According to SCAN, Al3Ga2InN5P [#8] has a mixing energy relative to InGa2Al3P6 and InGa2Al3N6 in the P1 structure of 214.0 meV per atom.